Calculated properties

Calculations on TaLi2SbO6 in P4/m with DFT-PBE (remark: without LO-TO splitting) yield a maximum zone-center phonon frequency (no LO-TO splitting) of 838 1/cm. Calculations on HfSiC2 in P3m1 with PET-OMat-S (machine-learned potential) (remark: without LO-TO splitting) yield a maximum zone-center phonon frequency (no LO-TO splitting) of 796 1/cm.